Zr4InTe8 [R-3m], neutral Te vacancy (3-fold site), 26-atom cell
functional: optB88-vdW
electronic DOS in a window of about ±0.4 eV centered on the Fermi energy: 0.511 states/eV per atom

LiCa2RuO6 [P2_1/c, No. 14], neutral antisite ruthenium on the lithium sublattice, 40 atoms/cell
functional: r²SCAN
electronic DOS in a window of about ±0.4 eV centered on the Fermi energy: 0.251 states/eV per atom
spin polarisation in the vicinity of the Fermi level: 95.03 %
total magnetic moment per cell: 11 Bohr magnetons
largest atomic spin magnetic moment: 1.667 Bohr magnetons

NiTl2PbO6 [C2, No. 5]
functional: PBEsol
electronic DOS in a window of about ±0.4 eV centered on the Fermi energy: 0.519 states/eV per atom

NbRhPtPd [I-4m2, No. 119], substitutional iridium on the rhodium site, doped with 11.1% iridium
functional: PBEsol
electronic DOS in a window of about ±0.4 eV centered on the Fermi energy: 0.694 states/eV per atom

Mo2Ru3Si3Ge2 [P2/m, No. 10], neutral molybdenum-site vacancy, 30 atoms/cell
functional: HISS
electronic DOS in a window of about ±0.4 eV centered on the Fermi energy: 0.299 states/eV per atom

CaCu2AlS4 [I-42m, No. 121]
functional: r2SCAN+D3(BJ)-ATM
electronic DOS in a window of about ±0.4 eV centered on the Fermi energy: 0.345 states/eV per atom

Ti2Pt2Cu2InAl [P-4m2, No. 115], neutral antisite titanium on the aluminum sublattice, 32 atoms/cell
functional: r²SCAN
electronic DOS in a window of about ±0.4 eV centered on the Fermi energy: 0.412 states/eV per atom

Si2CGe [Cm, No. 8]
functional: PBEsol
electronic DOS in a window of about ±0.4 eV centered on the Fermi energy: 0.218 states/eV per atom

Ru2Rh3CoAl6 [I4/mmm, No. 139], neutral antisite ruthenium on the aluminum sublattice (next to 2 Co, 4 Rh and 2 Ru), 24 atoms/cell
functional: HSEsol
electronic DOS in a window of about ±0.4 eV centered on the Fermi energy: 0.235 states/eV per atom
spin polarisation in the vicinity of the Fermi level: 4.45 %
largest atomic spin magnetic moment: 1.726 Bohr magnetons

NbSn2S5Se [P1, No. 1]
functional: rev-vdW-DF2
electronic DOS in a window of about ±0.4 eV centered on the Fermi energy: 0.262 states/eV per atom

ZrNiSi [Pnma, No. 62], neutral phosphorus at an interstitial site, 24 atoms/cell
functional: MS-PBEl
electronic DOS in a window of about ±0.4 eV centered on the Fermi energy: 0.470 states/eV per atom

Nb3Te4 [P6_3/m, No. 176], substitutional tin on the niobium site, 1 of 12 replaced
functional: PBEsol
electronic DOS in a window of about ±0.4 eV centered on the Fermi energy: 0.474 states/eV per atom

Hf6PtTe2 [P31m, No. 157], neutral tellurium-site vacancy, 27 atoms/cell
functional: PBEsol
electronic DOS in a window of about ±0.4 eV centered on the Fermi energy: 0.733 states/eV per atom

Ta3NbCo12 [Im-3m, No. 229]
functional: r²SCAN
electronic DOS in a window of about ±0.4 eV centered on the Fermi energy: 0.838 states/eV per atom
energy of mixing ΔE_mix (reference states: TaCo3 and NbCo3, both in space group Pm-3m): 0.195 meV atom⁻¹

Zr3Nb3Sn2Pb [P-62m]
functional: HSE06
electronic DOS in a window of about ±0.4 eV centered on the Fermi energy: 0.774 states/eV per atom

Hf4Ti3N7 [R3m, No. 160], substitutional carbon on the nitrogen site (site 5 of 7), doped with 4.76% carbon
functional: HSE06
electronic DOS in a window of about ±0.4 eV centered on the Fermi energy: 0.274 states/eV per atom

AgCuNiSn [P2_1/m, No. 11]
functional: LDA
electronic DOS in a window of about ±0.4 eV centered on the Fermi energy: 0.398 states/eV per atom

Zr3Ti3Sn2Si [P-62m], Sb substituting for Sn, 25% Sb
functional: HSE06
electronic DOS in a window of about ±0.4 eV centered on the Fermi energy: 0.317 states/eV per atom

Pt [Fm-3m], Nb substituting for Pt, 6.25% Nb
functional: r²SCAN
electronic DOS in a window of about ±0.4 eV centered on the Fermi energy: 1.126 states/eV per atom

Ti4V2C3N3 [P3m1], neutral C interstitial, 48-atom cell
functional: HSEsol
electronic DOS in a window of about ±0.4 eV centered on the Fermi energy: 0.302 states/eV per atom

Co2NiB [I-4, No. 82]
functional: r²SCAN
electronic DOS in a window of about ±0.4 eV centered on the Fermi energy: 0.698 states/eV per atom
spin polarisation in the vicinity of the Fermi level: -49.15 %
largest atomic spin magnetic moment: 1.795 Bohr magnetons

Co5Ni3Si4 [Pm]
functional: LDA
electronic DOS in a window of about ±0.4 eV centered on the Fermi energy: 0.836 states/eV per atom

Mg3YScCo2 [C2/m]
functional: r²SCAN
electronic DOS in a window of about ±0.4 eV centered on the Fermi energy: 0.738 states/eV per atom
energy of mixing ΔE_mix (reference states: Mg3Y2Co2 and Mg3Sc2Co2, both in space group Cmmm): 14.38 meV atom⁻¹

Ba2Ag3GaSn4 [P-4m2, No. 115], substitutional cadmium on the silver site (4-fold site), 1 of 12 replaced
functional: r2SCAN+SOC
electronic DOS in a window of about ±0.4 eV centered on the Fermi energy: 0.367 states/eV per atom

Au3In3BiSb2 [P3m1, No. 156], substitutional platinum on the gold site (next to 4 In and 4 Sb), 1 of 12 replaced
functional: HSE06
remark: doubtful
electronic DOS in a window of about ±0.4 eV centered on the Fermi energy: 0.367 states/eV per atom

PtI3 [P321]
functional: r²SCAN
electronic DOS in a window of about ±0.4 eV centered on the Fermi energy: 0.631 states/eV per atom

TiAl3-type Pd3In [I4/mmm, No. 139], substitutional lead on the palladium site (site 2 of 2), 1 of 24 replaced
functional: r²SCAN
electronic DOS in a window of about ±0.4 eV centered on the Fermi energy: 0.410 states/eV per atom

Mg8LaZn4 [C2/m, No. 12]
functional: PBEsol
electronic DOS in a window of about ±0.4 eV centered on the Fermi energy: 0.365 states/eV per atom

TaNbSn4 [I4/mcm, No. 140]
functional: r²SCAN
electronic DOS in a window of about ±0.4 eV centered on the Fermi energy: 0.524 states/eV per atom

ZrNi2Si2 [I4/mmm, No. 139], substitutional germanium on the nickel site, 1 of 10 replaced
functional: r2SCAN+rVV10
electronic DOS in a window of about ±0.4 eV centered on the Fermi energy: 0.426 states/eV per atom

SrIr2Si2 [Fmmm]
functional: BLYP
electronic DOS in a window of about ±0.4 eV centered on the Fermi energy: 0.279 states/eV per atom

MnP-type platinum monosilicide, substitutional copper on the platinum site, 1 of 16 replaced
functional: vdW-DF2
electronic DOS in a window of about ±0.4 eV centered on the Fermi energy: 0.262 states/eV per atom